Simulation summary

Calculations on the neutral point defect Vac(Au) in B20 AuBe (32-atom cell) with GGA-PBEsol yield a mean outward relaxation of the nearest neighbours around the defect of -0.037 angstrom and a displacement d_max of the most displaced host atom of 0.149 angstrom.

Calculations on the neutral point defect Vac(Ga) (next to 1 Ga and 3 Se) in ordered GaTe0.5Se0.5 (space group P63mc, No. 186) (72-atom cell) with r²SCAN+D3(BJ) yield a mean outward relaxation of the nearest neighbours around the defect of -0.397 angstrom and a displacement d_max of the most displaced host atom of 0.963 angstrom.

With GGA-PBE, we obtain for the neutral point defect Mo(Re) in MoO9Re2 (space group Cmmm, No. 65) (24-atom cell) a mean outward relaxation of the nearest neighbours around the defect of 0.015 angstrom and a displacement d_max of the most displaced host atom of 0.019 angstrom.

Calculations on the neutral point defect Vac(N) (next to 3 In and 3 Sc) in AlInN3Sc (space group P3m1, No. 156) (24-atom cell) with GGA-PBE yield a mean outward relaxation of the nearest neighbours around the defect of -0.004 angstrom and a displacement d_max of the most displaced host atom of 0.069 angstrom.

With GGA-PBE, we obtain for the neutral point defect Vac(Ag) (site 4 of 4) in Ag6InSn (space group Pmm2, No. 25) (32-atom cell) a mean outward relaxation of the nearest neighbours around the defect of -0.026 angstrom and a displacement d_max of the most displaced host atom of 0.122 angstrom.

Calculations on a neutral Ga vacancy in MgZnGa4O8 (space group F-43m) (28-atom cell) with GGA-PBE yield a mean outward relaxation of the nearest neighbours around the defect of 0.201 angstrom and a displacement d_max of the most displaced host atom of 0.231 angstrom.

Calculations on the neutral point defect As(N) in AlAsGaN (space group R3m, No. 160) (28-atom cell) with GGA-PBEsol yield a mean outward relaxation of the nearest neighbours around the defect of 0.464 angstrom and a displacement d_max of the most displaced host atom of 0.464 angstrom.

Calculations on a neutral O vacancy in Y2O2Te (space group I4/mmm) (25-atom cell) with r²SCAN yield a mean outward relaxation of the nearest neighbours around the defect of 0.029 angstrom and a displacement d_max of the most displaced host atom of 0.036 angstrom.

Calculations on a neutral Pb vacancy in BaPbSSe (space group R3m) (28-atom cell) with GGA-PBE yield a mean outward relaxation of the nearest neighbours around the defect of 0.225 angstrom and a displacement d_max of the most displaced host atom of 0.277 angstrom.

Calculations on the neutral point defect Vac(Si) in ordered Sn0.5Si0.5S2 (space group P-4m2, No. 115) (24-atom cell) with PBE+D3(BJ) yield a mean outward relaxation of the nearest neighbours around the defect of -0.340 angstrom and a displacement d_max of the most displaced host atom of 0.477 angstrom.

With GGA-PBEsol, we obtain for the neutral point defect Vac(S) (site 1 of 4) in Cd3S2Se (space group P3m1, No. 156) (36-atom cell) a mean outward relaxation of the nearest neighbours around the defect of -0.372 angstrom and a displacement d_max of the most displaced host atom of 0.817 angstrom.

Calculations on the neutral point defect Vac(S) in CaS (space group I4/mmm, No. 139) (under -1.5% of biaxial strain in the (001) plane, 32-atom cell) with GGA-PBE yield a mean outward relaxation of the nearest neighbours around the defect of -0.016 angstrom and a displacement d_max of the most displaced host atom of 0.026 angstrom.

With GGA-PBE, we obtain for the neutral point defect Vac(O) (next to 2 Nb) in La3NbO7 (space group Cmcm, No. 63) (44-atom cell) a mean outward relaxation of the nearest neighbours around the defect of -0.026 angstrom and a displacement d_max of the most displaced host atom of 0.246 angstrom.

Calculations on the neutral point defect Vac(Ta) in N2NaTa (space group R-3m, No. 166) (28-atom cell) with r²SCAN yield a mean outward relaxation of the nearest neighbours around the defect of 0.196 angstrom and a displacement d_max of the most displaced host atom of 0.201 angstrom.

With GGA-PBE, we obtain for the neutral point defect Vac(Se) (site 1 of 4) in AsBi7Se4 (space group P3m1, No. 156) (36-atom cell) a mean outward relaxation of the nearest neighbours around the defect of 0.094 angstrom and a displacement d_max of the most displaced host atom of 0.250 angstrom.

Calculations on the neutral point defect Vac(N) (site 2 of 3) in AlB4N3P2 (space group Cm, No. 8) (30-atom cell) with GGA-PBEsol yield a mean outward relaxation of the nearest neighbours around the defect of 0.271 angstrom and a displacement d_max of the most displaced host atom of 1.307 angstrom.

With GGA-PBE, we obtain for the neutral point defect Te(S) (site 4 of 4) in CdS4TeZn4 (space group Cm, No. 8) (30-atom cell) a mean outward relaxation of the nearest neighbours around the defect of 0.215 angstrom and a displacement d_max of the most displaced host atom of 0.280 angstrom.

With GGA-PBEsol, we obtain for a neutral N vacancy in AlBNAs (space group P1) (36-atom cell) a mean outward relaxation of the nearest neighbours around the defect of 0.263 angstrom and a displacement d_max of the most displaced host atom of 1.242 angstrom.

With GGA-PBEsol, we obtain for a neutral Zn vacancy (site 3 of 4) in MgZn4O5 (space group Cm) (30-atom cell) a mean outward relaxation of the nearest neighbours around the defect of 0.208 angstrom and a displacement d_max of the most displaced host atom of 0.237 angstrom.

With GGA-PBEsol, we obtain for the neutral point defect Ni(Si) in NiSiV (space group F-43m, No. 216) (24-atom cell) a mean outward relaxation of the nearest neighbours around the defect of 0.092 angstrom and a displacement d_max of the most displaced host atom of 0.092 angstrom.

With r²SCAN, we obtain for a neutral S vacancy in Cd4SSe3 (space group P3m1) (32-atom cell) a mean outward relaxation of the nearest neighbours around the defect of -0.195 angstrom and a displacement d_max of the most displaced host atom of 0.779 angstrom.

With PBE+D3(BJ), we obtain for the neutral point defect S(Se) (site 2 of 3) in Mo3S5Se3W (space group P3m1, No. 156) (36-atom cell) a mean outward relaxation of the nearest neighbours around the defect of -0.031 angstrom and a displacement d_max of the most displaced host atom of 0.032 angstrom.

Calculations on the neutral point defect Vac(Mg) (site 2 of 3) in Mg3S6SeZn4 (space group P1, No. 1) (28-atom cell) with GGA-PBEsol yield a mean outward relaxation of the nearest neighbours around the defect of -0.074 angstrom and a displacement d_max of the most displaced host atom of 0.115 angstrom.

With GGA-PBEsol, we obtain for the neutral point defect Ga(Sb) (site 5 of 5) in AlAsGa5Sb5 (space group Pmm2, No. 25) (24-atom cell) a mean outward relaxation of the nearest neighbours around the defect of -0.135 angstrom and a displacement d_max of the most displaced host atom of 0.138 angstrom.

With rev-vdW-DF2, we obtain for the neutral point defect Sb(Te) (site 4 of 5) in AlBiSb2Te5 (space group P3m1, No. 156) (36-atom cell) a mean outward relaxation of the nearest neighbours around the defect of -0.060 angstrom and a displacement d_max of the most displaced host atom of 0.089 angstrom.

Calculations on the neutral point defect Vac(Ba) in rhombohedral BaO3Ti (under +1.2% of biaxial strain in the (0001) plane, 35-atom cell) with GGA-PBE yield a mean outward relaxation of the nearest neighbours around the defect of 0.047 angstrom and a displacement d_max of the most displaced host atom of 0.093 angstrom.

Calculations on the neutral point defect Vac(Se) in ordered HfS1.5Se0.5 (space group P3m1, No. 156) (24-atom cell) with PBE+D3(BJ) yield a mean outward relaxation of the nearest neighbours around the defect of 0.273 angstrom and a displacement d_max of the most displaced host atom of 0.847 angstrom.

Calculations on the neutral point defect Vac(Ga) in GaZr2 (space group I4/mcm, No. 140) (24-atom cell) with GGA-PBE yield a mean outward relaxation of the nearest neighbours around the defect of -0.004 angstrom and a displacement d_max of the most displaced host atom of 0.044 angstrom.

Calculations on the neutral point defect S(Te) in ReSTe (space group I-4m2, No. 119) (24-atom cell) with GGA-PBEsol yield a mean outward relaxation of the nearest neighbours around the defect of -0.068 angstrom and a displacement d_max of the most displaced host atom of 0.091 angstrom.

Calculations on the neutral point defect Vac(Nb) in C2MoNb (space group P-3m1, No. 164) (36-atom cell) with r²SCAN yield a mean outward relaxation of the nearest neighbours around the defect of 0.110 angstrom and a displacement d_max of the most displaced host atom of 0.169 angstrom.

Calculations on a neutral Ge vacancy (site 2 of 2) in GeSi2C2Sn (space group P3m1) (48-atom cell) with r²SCAN yield a mean outward relaxation of the nearest neighbours around the defect of -0.544 angstrom and a displacement d_max of the most displaced host atom of 1.870 angstrom.

With GGA-PBE, we obtain for the neutral point defect Vac(Mg) in GeMgO6Ti2 (space group R3, No. 146) (40-atom cell) a mean outward relaxation of the nearest neighbours around the defect of 0.072 angstrom and a displacement d_max of the most displaced host atom of 0.446 angstrom.